{"compound": "monoclinic hafnia", "system": "defect pair of Ba incorporated on the Hf sublattice and Ti incorporated on the Hf sublattice (Ba_Hf–Ti_Hf)", "method": "DFT-r2SCAN", "remark": "the host may rearrange around Ba_Hf–Ti_Hf(0)", "metastable transition level ε(-/0) measured from the VBM [eV]": 0.92}